Computed values

Q: What does LAK on r2SCAN geometries give for InP:Sn (F-43m, [Sn] = 1.2×10²¹ cm⁻³, 6.25% of the P sublattice) (regular array of uncharged dopant atoms, r2SCAN+rVV10-optimized cell of the undoped host, spin-orbit effects omitted) (remark: not checked against measurements; its carriers are neither clearly free nor bound)?
A: The conduction-band shift ΔEc relative to the undoped crystal, aligned at the host cores is 0.132 eV, the Bloch character retained by the conduction band edge is 87 % and the projection of the CBM state onto Sn is 1.2 %.

Task: estimate the TASK on r2SCAN geometries result for heavily Al-doped diamond (Fd-3m, doping concentration 1.4 × 10²¹ cm⁻³, 0.781% of C lattice sites) (periodic charge-neutral doping, pristine r2SCAN lattice constants, SOC not included) (remark: not checked against measurements; its carriers are neither clearly free nor bound).
Answer: conduction-band shift ΔEc relative to the undoped crystal, aligned at the host cores 0.052 eV, Bloch character retained by the conduction band edge 96 %, projection of the CBM state onto Al 1.1 % and minority-spin CBM minus majority-spin CBM 0.003 eV

Task: estimate the r2SCAN meta-GGA result for hexagonal SiC (4H, P6₃mc) containing 7.6×10²⁰ Bi atoms/cm³ in place of 1.56% of the C atoms (periodically repeated neutral dopants, h site coordinated by 4 Si, r2SCAN lattice constants of the pristine host, site symmetry 3m, no SOC) (remark: not checked against measurements; another form is close in energy, and other methods may prefer it).
Answer: conduction-band shift ΔEc relative to the undoped crystal, aligned at the host cores -0.087 eV, Bloch character retained by the conduction band edge 85 % and projection of the CBM state onto Bi 2.1 %

Q: What does r2SCAN meta-GGA give for diamond (Fd-3m) with Tl on 1.56% of the C sites (2.8×10²¹ cm⁻³) (periodic array of neutral dopants, at the undoped r2SCAN lattice, no spin-orbit coupling) (remark: not checked against measurements)?
A: The conduction-band shift ΔEc relative to the undoped crystal, aligned at the host cores is 0.035 eV, the Bloch character retained by the conduction band edge is 87 %, the projection of the CBM state onto Tl is 3.1 % and the minority-spin CBM minus majority-spin CBM is 0.019 eV.